How well do first-principles methods describe UNi4In (F-43m)?

Lattice constant a: experiment: 6.89 Å (UNi5 type) | calculated: DFT (PBEsol) 6.922 Å